Simulation summary

PBEsol predicts that trigonal lanthanum lutetium oxide (LaLuO3) [P3m1, trigonal] (-0.75% biaxial strain in the (0001) plane) has a min. optical phonon freq. at Γ (imag. as negative) of 100.2 cm-1 and a direction-averaged optical dielectric constant of 4.602.
PBEsol predicts that tetragonal aluminum niobate (AlNbO4) [I-4m2, tetragonal] has a min. optical phonon freq. at Γ (imag. as negative) of 171.0 cm-1.
PBE predicts that cubic Cd3In [Pm-3m, cubic] has a min. optical phonon freq. at Γ (imag. as negative) of 51.80 cm-1.
LDA gives monoclinic GeSnTe2 [Pm, monoclinic] a min. optical phonon freq. at Γ (imag. as negative) of 44.26 cm-1.